First-principles data

When YCo2GeP (I4mm) is calculated with r²SCAN, the mean interband ε″ (800–2500 nm) is 21.

When monoclinic Y5HfSb6 (yttrium hafnium antimonide) (#12) is calculated with r²SCAN+rVV10, the mean interband ε″ (800–2500 nm) is 7.3.

We ran r²SCAN on Mg4ZnGa3 (P4/mmm) and found that its mean interband ε″ (800–2500 nm) is 59.

When Pd2PtAg5 (Immm) is calculated with r²SCAN, the mean interband ε″ (800–2500 nm) is 33.

We ran r²SCAN on UMnAl2 (Cmcm) and found that its mean interband ε″ (800–2500 nm) is 26.

When tetragonal TaMn3Rh4 intermetallic (#123) is calculated with r²SCAN, the mean interband ε″ (800–2500 nm) is 36.

We ran r²SCAN on tetragonal RhIrPt2 intermetallic (#129) and found that its mean interband ε″ (800–2500 nm) is 91.

We ran r²SCAN on Ba2PdAl4Si3 (P-4m2) and found that its mean interband ε″ (800–2500 nm) is 35.

We ran r²SCAN on orthorhombic Mo2IrB2 (molybdenum iridium boride) (#58) and found that its mean interband ε″ (800–2500 nm) is 67.

When HfPt8Cu2 (C2/m) is calculated with r²SCAN, the mean interband ε″ (800–2500 nm) is 65.

When tetragonal MgCoRh2 intermetallic (#123) is calculated with r²SCAN, the mean interband ε″ (800–2500 nm) is 34.

When hexagonal ordered ScTe0.5S0.5 (#194) is calculated with r²SCAN, the mean interband ε″ (800–2500 nm) is 29.

We ran r²SCAN on orthorhombic PtAg2Au5 intermetallic (#55) and found that its mean interband ε″ (800–2500 nm) is 27.

When YbAl2Si2 (P-3m1) is calculated with r²SCAN, the mean interband ε″ (800–2500 nm) is 12.

When Ca2Sc4As3O2 (I4/mmm) is calculated with r²SCAN, the mean interband ε″ (800–2500 nm) is 11.

When monoclinic Zr3BiTe (zirconium bismuth telluride) (#11) is calculated with r²SCAN+rVV10, the mean interband ε″ (800–2500 nm) is 30.